* monoclinic hafnium(IV) oxide (P21/c), Li interstitial, charge 0, spin 1/2, about C1 symmetry, nucleus: Hf with 7 O at 2.05 to 2.26 Å and 1 Li at 2.43 Å, with the most spin: DFT-HSE06 (remark: hardly checked against measurements for such a metal; this charge is never the stable one; the orbital term is left out, and may be large; the isotropic part lacks core polarization) ¹⁷⁷Hf Fermi contact hyperfine interaction -12.1 MHz, axial hyperfine constant b of hafnium-177 with A∥ = a + 2b 7.97 MHz
* uncovered (111) face of aluminum, surface Al atom (bonded to H and 6 Al; 0.4 Å above the adsorbate-free surface's top heavy atom) beside reacted HCl (split into Cl (on Al) and H (on Al)), coverage 0.91 × 10¹⁴ cm⁻²: r2SCAN ΔSCF on r2SCAN+rVV10 geometries (remark: its lab check passed, but had no case like this; other products may be lower) Al 2p3/2 binding energy (referenced to the Fermi level, calibrated to one measured line) 72.42 eV, aluminum 2p3/2 core-electron binding energy shift (ΔCEBE) from the same level in the substrate -0.24 eV, Al 2p3/2 CLS in the initial-state approximation, relative to the substrate peak -0.31 eV, Al 2p3/2 core-level shift from the substrate line (final-state part only) 0.07 eV
* the gas-phase dissociation SnCl3(OEt) → SnCl2(OEt) + Cl: PBE0-D3(BJ)//ωB97X-D3(BJ) (remark: not checked against measurements) BDE(0 K) 3.51 eV
* HF2⁻-mediated Ge–O bond scission in the GeO2 model cluster Ge(OH)2F-OGe(OH)3 in water, with 3 extra explicit water molecules and 1 M etchant, via an associative route other than the lowest route identified: ωB97M-V/SMD//B3LYP-D4 (remark: this method missed its lab check) effective activation Gibbs energy at 25 °C (maximum rise above the lowest preceding minimum, reactants included) 42.2 kJ mol⁻¹
* regular Si-O bond near the a-SiO2/a-InGaZnO4 interface, 0.4 Å into the amorphous InGaZnO4 from interface 1, total charge 0, reaction: among the atoms of Si-O + a free H atom, a step that breaks In-O, In-O and Zn-O and forms In-O, Zn-O, Zn-O and O-H: HISS (remark: one path at one site in one model; a more direct path may be much lower; not checked against measurements) energy of the transition state relative to the neutral site alone and a free H atom 0.80 eV
* the gas-phase dissociative electron attachment e⁻ + AlF(NH2) → Al(NH2) + F⁻: B2GP-PLYP-D3(BJ)//ωB97X-D3(BJ) (remark: not checked against measurements) thermochemical threshold E_th(0 K) 1.59 eV
* a-In-Ga-Zn-O (In:Ga:Zn = 4:1:1) containing an F_i defect, site where it relaxes to a fluoride ion in the -1 charge state, F coordinated to Zn (2.05 Å) and In (2.19 Å), Fermi level at the CBM, relative to ½F2: DD-PBE0 (remark: a learned potential made the glass; not checked against measurements; one site in one model) defect formation energy E^f[X^q] for q = -1 -3.10 eV
* monoclinic (P21/c) Hf0.5Zr0.5O2 where Gd and Ga occupy 6.25% and 6.25% of the cation sites and compensating vacancies occupy 3.12% of the O sites, 0 GPa, Hf14Zr14Gd2Ga2O62 quasirandom supercell, single configuration: r2SCAN+rVV10 (remark: not checked against measurements; 4f levels left out) computed band gap E_g (counting any defect levels) 4.38 eV
* Br-adsorbed TiN(100) (θ = 5.6 Br/nm², initially adsorbate-free surface), reaction Br(g) → Br(surface), simulation cell with a 0.71 nm² cross-section parallel to the surface: RPBE//r2SCAN+rVV10 (remark: not checked against measurements) integral reaction energy at this coverage, averaged from zero coverage -2.71 eV
* rhodium aluminide (Pm-3m), randomly located hydrogen interstitial defects (H_i), concentration of 2.8 per 100 host sites, no thermal vibrations, isotropic average: r2SCAN + Kubo-Greenwood on PBEsol geometries (remark: not checked against measurements) ρ_0 15.1 uOhm cm, specific residual resistivity of the defects ρ_0/c 5.3 μΩ cm per % of sites
* intermediate minimum on the reaction profile for Ge–Si scission by OH⁻ in the water-solvated SiGe model cluster GeH(GeH3)2-SiH3, 3 further explicit waters, etchant at 1 mol/L, direct path with no adduct; at this point: with the bond broken and a new group on the center: ωB97M-V/SMD//B3LYP-D4 charge of the central Ge in Knizia's intrinsic atomic orbital scheme 0.54 e, IAO-derived partial atomic charge on the Si being displaced -0.28 e, Wiberg bond index (WBI) for the new Ge-O bond 0.72
* In2O3 in the amorphous state, mean spectrum of 32 random O atoms, free of defects, 1 eV spectral broadening, measured ZnO peak used as the energy calibration standard: r2SCAN with half a core hole (remark: such values missed their lab check; a learned potential made the glass) O K-edge absorption onset at a cross section of 0.25 Mb 531.33 eV, O K-edge XAS centroid (528–548 eV) 538.35 eV, E_peak (O K-edge XAS, peak 1 of 2) 533.6 eV, photon energy of O K-edge absorption peak 2 of 2 538.0 eV